Calculated properties

Calculations on Nb on Ga's site in beta-Ga2O3 in C2/m (on the 4i site with 6 O neighbours at a mean 2.00 Å) with HSE06 yield a r_min(Nb–O), charge state q = +2 of 1.89 Å, a distance of the Nb atom from the lattice site, charge +2 of 0.09 Å, a r_min(Nb–O), charge state q = +1 of 1.97 Å and a distance of the Nb atom from the lattice site, charge +1 of 0.03 Å. Calculations on the La-Au-Bi compound LaAuBi2 in P4/nmm, tetragonal (DFT-r2SCAN optimised crystal structure) with LAK + Boltzmann transport with a constant mean free path (remark: the same calculation in r2SCAN missed its lab check; without dispersion, so weakly bound layers or chains may lie too far apart; may not be converged; so anisotropic that a polycrystal's value can lie far from the mean) yield an ordinary Hall coefficient R0 at 295 K in a weak field parallel to a (negative for electron-like carriers) of -1.37 ×10⁻¹⁰ m³/C, an ordinary Hall coefficient R0 in the low-field limit (T = 295 K, H ∥ c, negative for electrons) of -0.568 ×10⁻¹⁰ m³/C and an orientation-averaged normal Hall coefficient at 295 K (low field, negative for n-type conduction) of -1.10 ×10⁻¹⁰ m³/C. With transition-state theory on ωB97M-V//r²SCAN+rVV10, we obtain for tricarbonyl(trimethylenemethane)ruthenium adsorbed on a full inhibitor layer of HCOOH (bound by HCOOH + OH* → CHO2* + H2O; 4.1 per nm²) on a-SiO2 with an OH site density of 4.1 sites/nm² (1.45 nm² surface unit cell, gas-phase pressure of 10 Pa) (remark: not checked against measurements; one patch of a glass that a learned potential made; the slab has a lower form; with estimated vibrations) a log10(equilibrium coverage) of the molecularly adsorbed species at 250 °C, as a fraction of sites and with reactions neglected of -9.0. With ωB97M(2)//PBE0-D3(BJ), we obtain for the gas-phase reaction CH2CHCHCCCH2 → CH2CCCHCCH + H2 (remark: not checked against measurements) a reaction enthalpy ΔrH at T = 298 K of 187.7 kJ/mol. With HSE06, we obtain for N on O's site in amorphous InGaZnO4 (cooled at 3 K/ps) (at an O site originally bonded to Ga at 1.89 Å, Ga at 1.89 Å, Ga at 1.92 Å) (remark: a learned potential made the glass; not checked against measurements, and a related check on crystals missed; the RPA puts such levels lower in energy; one site in one model; includes a lasting rearrangement of the glass) a (1+/1-) defect level below the bottom of the conduction band of 0.79 eV. Calculations on the hydrogen–hydrogen complex (H_i–H_i) in rutile O2Ti (charge +1, spin 1/2, about C1 symmetry, nucleus: Ti with 6 O at 1.87 to 2.03 Å, 2.87 Å from the atom with the most spin) with PBEsol on HSE06 geometries (remark: this charge is never the stable one) yield a net spin within the atom's Voronoi cell of 0.106 electrons. With r²SCAN-D4//ωB97X-D3(BJ), we obtain for gaseous CoCl2(PH3) (name: dichloro(phosphine)cobalt) (remark: the doublet is spin-contaminated, so the true gap may differ much) an electronic spin-state splitting E_doublet − E_quartet of 0.26 eV. With HSE06-D3(BJ)//r²SCAN+rVV10, we obtain for the reaction [C6H4N3]* + MoCl5 → Cl* + [C6H4N3]MoCl4 at a full inhibitor layer of benzotriazole (bound by benzotriazole + OH* → C6H4N3* + H2O; 3.6 per nm²), less one molecule per cell, on a-Al2O3 with an OH site density of 7.2 sites/nm² (1.11 nm² supercell) (remark: not checked against measurements; one patch of a glass that a learned potential made; the slab has a lower form) a net reaction energy with reactants and products at infinite separation of 0.57 eV. Calculations on HexSH adsorbed on hydroxylated monoclinic ZrO2(-111), with 4.5 bridging OH per nm² (coverage 0.75 per nm², reacted: split into C6H13S (on Zr) and H (on O), 1 S-H bond opened) with r²SCAN+rVV10 (remark: not checked against measurements; other products may be lower) yield an energy of reactive adsorption from the gas phase, negative for exothermic adsorption of -1.31 eV. With r²SCAN+rVV10 on rescaled rev-vdW-DF2 geometries, we obtain for one Mg atom filling a monovacancy 2.1 Å beneath the Ru(0001) surface (remark: the same calculation in rev-vdW-DF2 missed its lab check on pure metals) an energy to replace one ruthenium atom with magnesium using the elemental solids as reservoirs of 0.52 eV and an energy change on moving the impurity to this site from an equivalent site 4.2 Å below the surface of -0.16 eV. With HSE06, we obtain for ordered Mg0.5Cd0.5Ag in Fm-3m, cubic (DFT-r2SCAN optimised crystal structure) an areal ballistic conductance for transport normal to the (001) plane of 0.802 ×10¹⁵ S/m², an areal ballistic conductance for transport normal to the (110) plane of 0.786 ×10¹⁵ S/m² and an areal ballistic conductance for transport normal to the (111) plane of 0.828 ×10¹⁵ S/m². Calculations on wurtzite GaN with La on 16.7% of the cation sites ((0001) film at +2% biaxial strain, one quasi-random Ga40La8N48 cell, single domain) with LDA (remark: the same calculation in r2SCAN+rVV10 missed its lab check) yield an effective piezoelectric coefficient d33,f of a clamped film along the film normal of 4.77 pm/V.